According to r²SCAN, ScO2 (P-1, no. 2) (+2% uniaxial strain along [001]) has a cell length a of 3.462 Å, a cell parameter along the b axis of 5.228 Å, a lattice constant c of 6.197 Å, a crystal density of 3.866 g/cc, a mean distance to the closest neighbouring atom of 1.908 Å and a shortest Sc–neighbor distance in the first coordination shell of 2.036 Å.
According to r²SCAN, TlInTe2 (I-4m2, no. 119) (on the lattice of CsInTe2) has a mean distance to the closest neighbouring atom of 3.128 Å and a mean Tl-site bond distance (CN = 8) of 3.895 Å.
At the GGA-PBEsol level, Rb2TeBr4I2 (C2/m, no. 12) (on the lattice of K2TeBr4I2) shows a calculated bandgap energy of 1.47 eV.
At the r²SCAN level, LaCuAuAg (R3m, no. 160) shows a phonon-limited basal-plane resistivity at 300 K of 25.27 μΩ cm, a phonon resistivity ρ_ph parallel to c at T = 300 K of 54.35 μΩ cm, a dimensionless electron–phonon coupling λ_el-ph of 0.453 and an electron MFP at 300 K of 5.299 nm.
According to r²SCAN+D3(BJ), Cs2LiSb (F-43m) has a formation enthalpy of -0.44 eV/atom.
According to HSE06+D3(BJ), AuSCl (P-1, no. 2) has a formation enthalpy of -0.21 eV/atom.
According to r²SCAN, CdSiP2 (I-42d) (+1.5% uniaxial strain along [100]) has a lowest ω_opt(Γ) (< 0 if imaginary) of 69.54 1/cm.
According to r²SCAN, NaFeS3 (R-3, no. 148) (-1% biaxial strain in the (0001) plane) (remark: without LO-TO splitting) has a highest-frequency Γ mode without LO–TO splitting of 434 1/cm.
According to SevenNet-l3i5 (machine-learned potential), Ag2ZnZrTe4 (I-4) has a modulus of rigidity (Hill average) of 8.01 GPa, a VRH Young's modulus of 22.41 GPa, an elastic stiffness constant C11 of 42.74 GPa, an elastic stiffness constant C12 of 34.01 GPa, an elastic stiffness constant C13 of 33.96 GPa and an elastic stiffness constant C33 of 45.19 GPa.
According to GGA-PBEsol, ZnIn2GeO6 (R-3, no. 148) has a lowest ω_opt(Γ) (< 0 if imaginary) of 110.2 1/cm, a relative permittivity ε_r (electronic contribution, averaged over directions) of 5.008, a mean phonon thermal conductivity κ_ph at a temperature of 300 K of 3.553 W m-1 K-1, a κ_L perpendicular to c at 300 K of 3.698 W m-1 K-1, an average κ_L at 300 K (isotopically pure) of 3.563 W m-1 K-1 and an orientationally averaged refractive index in the long-wavelength limit of 2.238.
According to SOGGA, Y3Ru2In (P4/mmm, no. 123) has a density of electronic states g(E) within roughly 0.4 eV on either side of the Fermi level of 0.545 states/eV per atom.
At the HSE level, Sr4As2BrI (R-3m, no. 166) shows a formation enthalpy of -1.71 eV/atom.
At the N12-SX level, FrCsAgGaCl6 (F-43m, no. 216) (on the lattice of FrCsAgInCl6) shows a calculated smallest direct gap of 2.353 eV.
At the r²SCAN level, MoPt2 (Fd-3m, no. 227) (remark: doubtful: two programs disagree under PBEsol) shows an orientationally averaged unscreened plasma frequency of 1.515 eV.
At the SevenNet-l3i5 (machine-learned potential) level, La3YSc4Sb4 (I4mm) shows a formation enthalpy of -0.90 eV/atom.
According to MACE-MPA-0 (machine-learned potential), MgZr3N (Pm-3m, no. 221) has a formation enthalpy of -0.75 eV/atom.
According to r²SCAN, La4Se3SCl4 (Pm, no. 6) (+2.4% biaxial strain in the (001) plane) has an ε(0) of 22.7.
At the GGA-PBEsol level, BaCaSi (Pnma, no. 62) (remark: doubtful: the gap is so narrow that the bands may be crossed or inverted) shows a calculated smallest direct gap of 0.083 eV.
At the r²SCAN level, Pb4Si3C (P3m1, no. 156) shows a lowest ω_opt(Γ) (< 0 if imaginary) of 28.98 1/cm.
At the Stillinger-Weber (force field) level, Zn2Hg2SeTe3 (Pmm2, no. 25) shows a compression modulus of 50 GPa.
According to HSE, Rb2LiBi (Cmcm, no. 63) has a V/N of 41.6 A^3/atom.
According to PET-OMat-S+D3(BJ) (machine-learned potential), Cu2O (Pn-3m, no. 224) has a lowest ω_opt(Γ) (< 0 if imaginary) of 50.85 1/cm.
At the DD-r²SCANH level, LiHfRhPb (F-43m, no. 216) shows a calculated smallest direct gap of 1.953 eV.
At the r²SCAN level, BaMg2Cu2 (I4/mmm) shows a density of electronic states g(E) within roughly 0.2 eV on either side of the Fermi level of 0.524 states/eV per atom.